Simulation summary

r2SCAN ΔSCF predicts that a Ga atom (with a share of the trapped electrons; neighbours O at 1.86, 1.86 and 1.88 Å; nearest metal Zn at 2.45 Å; 1.96 Å from the defect) at an O vacancy (charge 0; the missing O was bonded to 1 In, 1 Ga and 1 Zn; nearest metals Zn at 1.3 Å, Ga at 2.0 Å, In at 2.4 Å, Ga at 3.2 Å and Ga at 3.5 Å) in amorphous InGaZnO4 generated with a cooling rate of 270 K/ps (remark: not checked against measurements; a learned potential made the glass) has a ΔBE(Ga 2p) relative to the Ga mean in the defect-free film of -0.37 eV.